Compound; Theory; Remark; Density of states within about 0.2 eV of the Fermi level [states/eV per atom]
A15 Nb3Rh; r2SCAN+SOC; doubtful; 0.644